Computed values

r²SCAN gives HfZr4Hg [P4/mmm] a C33 of 139.7 GPa, a C44 of 54.96 GPa, a ν_VRH of 0.326, a polycrystalline longitudinal elastic wave velocity vl of 4.040 km/s, a polycrystalline transverse sound velocity of 2.055 km/s and an elastic Debye temperature θD of 242.8 K.

r²SCAN gives Cu3Se2 [R32] (keeping the Pd3Se2 lattice) a C33 of 39.10 GPa, a C44 of 7.57 GPa, a ν_VRH of 0.392, a polycrystalline longitudinal elastic wave velocity vl of 2.890 km/s, a polycrystalline transverse sound velocity of 1.219 km/s and an elastic Debye temperature θD of 154.0 K.

r2SCAN+D3(BJ) gives WMo2TaSe8 [P3m1] a C33 of 53.52 GPa, a C44 of 14.69 GPa and a ν_VRH of 0.230.

GGA-PBEsol gives Ru2Ge [P-62m] a C33 of 358.7 GPa, a C44 of 120.0 GPa, a ν_VRH of 0.345, a polycrystalline longitudinal elastic wave velocity vl of 5.798 km/s, a polycrystalline transverse sound velocity of 2.818 km/s and an elastic Debye temperature θD of 390.4 K.

r²SCAN gives Mg4IrNiIn2 [P-6m2] (keeping the Mg4IrPtIn2 lattice) a C33 of 115.1 GPa, a C44 of 22.51 GPa, a ν_VRH of 0.329, a polycrystalline longitudinal elastic wave velocity vl of 4.214 km/s, a polycrystalline transverse sound velocity of 2.128 km/s and an elastic Debye temperature θD of 264.2 K.

GGA-PBEsol gives FePdCu2 [I-4m2] a C33 of 236.4 GPa, a C44 of 91.55 GPa, a ν_VRH of 0.347, a polycrystalline longitudinal elastic wave velocity vl of 5.176 km/s, a polycrystalline transverse sound velocity of 2.503 km/s and an elastic Debye temperature θD of 362.8 K.

vdW-DF-C09 predicts that LiSr2AuO4 [P4/mmm] has a C33 of 171.7 GPa, a C44 of 45.65 GPa, a ν_VRH of 0.262, a polycrystalline longitudinal elastic wave velocity vl of 5.121 km/s, a polycrystalline transverse sound velocity of 2.909 km/s and an elastic Debye temperature θD of 401.0 K.

GGA-PBEsol gives CaPbTe2 [P4/mmm] a C33 of 110.7 GPa, a C44 of 13.21 GPa, a ν_VRH of 0.264, a polycrystalline longitudinal elastic wave velocity vl of 3.429 km/s, a polycrystalline transverse sound velocity of 1.942 km/s and an elastic Debye temperature θD of 201.4 K.

GGA-PBEsol predicts that Ba2Ni2Pd2Sb3 [I-4m2] has a C33 of 124.5 GPa, a C44 of 24.70 GPa, a ν_VRH of 0.333, a polycrystalline longitudinal elastic wave velocity vl of 3.880 km/s, a polycrystalline transverse sound velocity of 1.942 km/s and an elastic Debye temperature θD of 226.1 K.

r²SCAN gives InGaAl5As7 [R3m] (keeping the InGaAl5P7 lattice) a C33 of 191.5 GPa, a C44 of 35.60 GPa, a ν_VRH of 0.333, a polycrystalline longitudinal elastic wave velocity vl of 5.959 km/s, a polycrystalline transverse sound velocity of 2.984 km/s and an elastic Debye temperature θD of 360.0 K.

r²SCAN gives BaAl2In2O7 [P6_3/m] (under an applied pressure of 4.5 GPa) a C33 of 284.5 GPa, a C44 of 63.26 GPa, a ν_VRH of 0.320, a polycrystalline longitudinal elastic wave velocity vl of 6.727 km/s, a polycrystalline transverse sound velocity of 3.461 km/s and an elastic Debye temperature θD of 483.7 K.

GGA-PBEsol gives YPd2Mg3 [P6/mmm] a C33 of 145.8 GPa, a C44 of 41.98 GPa, a ν_VRH of 0.297, a polycrystalline longitudinal elastic wave velocity vl of 4.835 km/s, a polycrystalline transverse sound velocity of 2.599 km/s and an elastic Debye temperature θD of 320.6 K.

GGA-PBEsol gives NaNi2Ga [P6_3/mmc] a C33 of 47.02 GPa, a C44 of 7.15 GPa and a ν_VRH of 0.269.

r²SCAN predicts that Y2S3 [P-3m1] has a C33 of 81.68 GPa, a C44 of 42.32 GPa, a ν_VRH of 0.393, a polycrystalline longitudinal elastic wave velocity vl of 4.929 km/s, a polycrystalline transverse sound velocity of 2.074 km/s and an elastic Debye temperature θD of 243.7 K.

GGA-PBEsol predicts that Mg2SSe [I-42d] has a C33 of 64.70 GPa, a C44 of 25.10 GPa, a ν_VRH of 0.359, a polycrystalline longitudinal elastic wave velocity vl of 5.244 km/s, a polycrystalline transverse sound velocity of 2.462 km/s and an elastic Debye temperature θD of 284.9 K.

HSE predicts that HfTiN2O [I4mm] has a C33 of 290.9 GPa, a C44 of 24.37 GPa, a ν_VRH of 0.372, a polycrystalline longitudinal elastic wave velocity vl of 6.469 km/s, a polycrystalline transverse sound velocity of 2.918 km/s and an elastic Debye temperature θD of 393.0 K.

r²SCAN gives Ba4Pd4Li3AgZn4 [R3m] a C33 of 54.70 GPa, a C44 of 10.61 GPa, a ν_VRH of 0.336, a polycrystalline longitudinal elastic wave velocity vl of 3.261 km/s, a polycrystalline transverse sound velocity of 1.619 km/s and an elastic Debye temperature θD of 186.1 K.

r²SCAN predicts that VRhPd6 [P4/mmm] has a C33 of 245.9 GPa, a C44 of 106.5 GPa, a highest zone-center phonon frequency of the computed cell of 244.5 1/cm, a ν_VRH of 0.325, a polycrystalline longitudinal elastic wave velocity vl of 5.088 km/s and a polycrystalline transverse sound velocity of 2.591 km/s.

GGA-PBEsol predicts that Ti2ZnN MAX phase has a C33 of 262.1 GPa, a C44 of 88.55 GPa, a ν_VRH of 0.232, a polycrystalline longitudinal elastic wave velocity vl of 7.045 km/s, a polycrystalline transverse sound velocity of 4.162 km/s and an elastic Debye temperature θD of 587.5 K.

r²SCAN predicts that NbMoSi2C4 [P3m1] has a C33 of 391.4 GPa, a C44 of 56.52 GPa, a ν_VRH of 0.315, a polycrystalline longitudinal elastic wave velocity vl of 8.043 km/s, a polycrystalline transverse sound velocity of 4.181 km/s and an elastic Debye temperature θD of 608.8 K.

GGA-PBEsol predicts that Ni2TeSe6 [P-31m] has a C33 of 77.39 GPa, a C44 of 25.11 GPa, a ν_VRH of 0.342, a polycrystalline longitudinal elastic wave velocity vl of 3.965 km/s, a polycrystalline transverse sound velocity of 1.941 km/s and an elastic Debye temperature θD of 240.5 K.

GGA-PBEsol predicts that LaCuAl4Ge2 [R-3m] has a C33 of 156.6 GPa, a C44 of 54.12 GPa, a ν_VRH of 0.239, a polycrystalline longitudinal elastic wave velocity vl of 5.699 km/s, a polycrystalline transverse sound velocity of 3.336 km/s and an elastic Debye temperature θD of 409.3 K.

GGA-PBEsol gives SrIn2SnO6 [R-3] a C33 of 117.8 GPa, a C44 of 30.91 GPa, a ν_VRH of 0.278, a polycrystalline longitudinal elastic wave velocity vl of 5.277 km/s, a polycrystalline transverse sound velocity of 2.925 km/s and an elastic Debye temperature θD of 388.6 K.

Measurements on CdTe (zincblende, F-43m) find a Poisson's ratio of 0.41. HSE06+D3 predicts that CdTe [R-3m] has a C33 of 22.02 GPa, a C44 of 7.84 GPa and a ν_VRH of 0.261.